Q: What does DFT (PBEsol) give for the band of the rock of CH3 bonded to N (mixed with the rock of CH3 bonded to C; the lower in wavenumber of 2 such; 3 modes per cell) at the reacting site before the step O-H* + (O)2Hf(NEtMe)2* → (O)3Hf(NEtMe)* + HNEtMe (earlier: Hf(NEtMe)4 binds at O-H and loses NEtMe as HNEtMe, then the grafted group loses NEtMe as HNEtMe to another O-H) on amorphous SiO2 with a surface OH density of 4.1 nm⁻² (cell area 1.5 nm²) (remark: such values missed their lab check in r2SCAN+rVV10; one small patch, and a learned potential made the glass)?
A: The harmonic wavenumber (intensity-weighted mean) is 1067 cm-1.